Calculated properties

Formula & System & Theory & Remark & Thermodynamic charge-state transition energy (+2/0) from the valence band top of Al$_{0.25}$Ga$_{0.75}$N [eV] \\
\hline
oxygen vacancy near the Al$_{2}$O$_{3}$/Al$_{0.25}$Ga$_{0.75}$N(0001) interface & 0.8 Å into the amorphous Al2O3 from interface 1, the Ga face, (0001), of Al0.25Ga0.75N against Al2O3, at a site bonded to 2 Al + 1 Ga & HISS & one site in one model; a nearby site is lower; a lower state of another sort isn't counted; a lower structure may be missing; the same calculation in HSE06 missed its lab check & 2.88 \\